Computed values

| compound | case | functional | remark | In 1s binding energy shift without final-state effects, relative to the In average in the defect-free film [eV] | ΔE_B(In 1s, initial state) with respect to the same site in the defect-free cell [eV] |
|---|---|---|---|---|---|
| InGaZnO4 in the amorphous state | In atom (neighbours O at 2.03, 2.10, 2.13, 2.13 and 2.30 Å; nearest metal Ga at 2.89 Å; 2.46 Å from the defect) at interstitial H (charge +1; as a hydroxyl; nearest metals In at 2.5 Å, Ga at 2.5 Å, Zn at 2.5 Å, In at 2.5 Å and In at 3.0 Å) | DFT (r2SCAN) | not checked against measurements; a learned potential made the glass; without the cell's charged background, about 0.2 eV higher per unit of positive charge; with the core hole its sign may differ | 0.21 | 0.62 |